The (10-10) surface of Mn3Ir (P63/mmc) (4.5 Å film) was studied in GGA-PBEsol (remark: doubtful: it includes the strain energy of another functional's geometry), where its γ<sub>surf</sub> equals 3.19 J/m2.
the Ga<sub>5</sub>P<sub>4</sub>As (11-20) surface (No. 160) (film thickness 3.9 Å) was studied in GGA-PBEsol, where its γ<sub>surf</sub> equals 0.66 J/m2.
Within r²SCAN, the GaP (110) surface (film thickness 7.8 Å) (remark: doubtful: it includes the strain energy of another functional's geometry) is found to have a γ<sub>surf</sub> of 0.89 J/m2. Experimentally, it has a surface energy of 1.9 J/m² (zinc-blende, (110) face).
Within GGA-PBEsol, the (11-20) surface of Pb5S2Se2Te (R-3m) (8.6 Å film) is found to have a γ<sub>surf</sub> of 0.34 J/m2.